Compound & Symmetry & Theory & Remark & Calculated E$_{g}$ of the non-polar reference phase [eV] \\
\hline
Ge2P2S6 & Pc & r²SCAN+rVV10 & - & 2.09 \\
BaO$_{9}$S$_{3}$ & P2$_{1}$ & r²SCAN & - & 2.21 \\
Li2TaNbO6 & P4mm & r²SCAN & - & 1.81 \\
Ca$_{2}$N$_{3}$Ta & Cmc2$_{1}$ & r²SCAN & - & 2.09 \\
P$_{2}$Sr$_{2}$Zn & Cmc2$_{1}$ & r²SCAN+rVV10 & - & 0.84 \\
Zn2In2O5 & R3m & r²SCAN & - & 1.32 \\
BeCd$_{2}$O$_{3}$ & Cmc2$_{1}$ & r²SCAN & - & 0.71 \\
MgO$_{3}$Pt & R3c & r²SCAN & - & 1.10 \\
ZnMnIn2O6 & R3 & r²SCAN+U & - & 2.28 \\
LiNH2SO3 & Pca21 & r²SCAN & - & 6.19 \\
Na3POS3 & Cmc21 & r²SCAN & - & 0.84 \\
Bi2FeCrO6 & R3 & r²SCAN+U & - & 1.82 \\
Ca2WO5 & C2 & r²SCAN & - & 2.71 \\
BaF$_{4}$Mg & Cmc2$_{1}$ & r²SCAN & - & 8.16 \\
In$_{2}$Te$_{3}$ & Cc & r²SCAN+rVV10 & - & 1.06 \\
AlNOZn & Pmc2$_{1}$ & r²SCAN & - & 1.97 \\
wurtz-stannite CdCu$_{2}$S$_{4}$Si & - & r²SCAN & - & 0.85 \\
Rb2NaAl6F21 & C2 & r²SCAN & - & 8.17 \\
SrCaTi2O6 & Pmc21 & r²SCAN & - & 2.51 \\
Ag$_{2}$F$_{7}$ScZn & Imm2 & r²SCAN & - & 2.35 \\
CoNaO$_{6}$WY & P2$_{1}$ & r²SCAN+U & - & 2.83 \\
NbO$_{6}$Sr$_{2}$Tm & Imm2 & r²SCAN & 4f levels left out & 3.55 \\
Ca2LaNbO6 & R3 & r²SCAN & - & 3.88 \\
γ-AlHO$_{2}$ & Cmc2$_{1}$ & r²SCAN+rVV10 & - & 6.61 \\